crystal, system, method, remark, result
amorphous In-Ga-Zn oxide (In:Ga:Zn = 1:2:1), "O vacancy holding two H (charge +1; as H2; the missing O was bonded to 2 In, 1 Ga and 1 Zn; nearest metals Zn at 2.3 Å, In at 2.3 Å, In at 2.5 Å, Ga at 2.5 Å and In at 3.3 Å)", r2SCAN, not checked against measurements; a learned potential made the glass; this form is never the stable one in HSE06, "standard deviation of the full EPR spectrum due to In, Ga and H hyperfine splittings 150.8 mT; standard deviation of the full EPR spectrum due to In, Ga and H hyperfine splittings excluding the largest-contributing nucleus 44.6 mT; spin-density participation ratio normalised to a cell of about 170 atoms 0.073"
gas-phase reaction MgMe2 + H2O → MgMe(OH) + CH4, -, PBE0-D3(BJ), not checked against measurements; the reactants first form a complex; the barrier from the reactants' complex may be much higher, "ΔH^‡ at 298 K for one step, referenced to isolated reactants -40.7 kJ mol⁻¹; ΔS_act at 298 K, 1 bar (one step, reactants at infinite separation) -124 J/(mol K)"